Calculated properties

[r2SCAN+rVV10] CaSO₄·2H₂O gypsum (remark: has imaginary modes; without LO-TO splitting): highest zone-center phonon frequency = 3680 cm⁻¹
[r2SCAN meta-GGA] zirconium nitride fluoride (space group P2₁/c) (remark: without LO-TO splitting): highest zone-center phonon frequency = 810 cm⁻¹
[r2SCAN+rVV10] indium(III) bromide (space group C2/m) (remark: without LO-TO splitting): highest zone-center phonon frequency = 206 cm⁻¹
[r2SCAN meta-GGA] Sr₆La₂Al₅Ta₃O₂₄ (space group R3̄m) (remark: has imaginary modes; without LO-TO splitting): highest zone-center phonon frequency = 879 cm⁻¹
[r2SCAN meta-GGA] CsInO₂ (space group I4̄2d) (remark: has imaginary modes; without LO-TO splitting): highest zone-center phonon frequency = 683 cm⁻¹
[r2SCAN+rVV10] PdSeS (space group P2₁2₁2₁) (remark: without LO-TO splitting): highest zone-center phonon frequency = 382 cm⁻¹
[r2SCAN meta-GGA] CsSiB₃O₇ (space group Pna2₁) (remark: without LO-TO splitting): highest zone-center phonon frequency = 1522 cm⁻¹
[r2SCAN meta-GGA] scandium oxysulfide (space group P6₃/mmc) (remark: without LO-TO splitting): highest zone-center phonon frequency = 624 cm⁻¹
[r2SCAN meta-GGA] Sr₂NbN₃ (space group Cmc2₁) (remark: without LO-TO splitting): highest zone-center phonon frequency = 845 cm⁻¹
[r2SCAN meta-GGA] Cu2HfTeSeS (space group C2/m) (remark: without LO-TO splitting): highest zone-center phonon frequency = 308 cm⁻¹
[r2SCAN meta-GGA] SrHfSi₂O₇ (space group C2) (remark: without LO-TO splitting): highest zone-center phonon frequency = 984 cm⁻¹
[r2SCAN+rVV10] barium trisulfide (space group P2₁2₁2) (remark: without LO-TO splitting): highest zone-center phonon frequency = 461 cm⁻¹
[r2SCAN meta-GGA] TiGeSi (space group C2/c) (remark: without LO-TO splitting): highest zone-center phonon frequency = 379 cm⁻¹
[r2SCAN meta-GGA] NiScON (space group P4/mmm) (remark: without LO-TO splitting): highest zone-center phonon frequency = 557 cm⁻¹
[r2SCAN+rVV10] NbSbF₁₀ (space group P1̄) (remark: without LO-TO splitting): highest zone-center phonon frequency = 770 cm⁻¹
[r2SCAN meta-GGA] ScPtSn (space group P6̄2m) (remark: has imaginary modes; without LO-TO splitting): highest zone-center phonon frequency = 232 cm⁻¹